According to r2SCAN, TiHfPtSe6 in #149 has a directionally averaged hole effective mass (harmonic mean) of 0.348 m₀.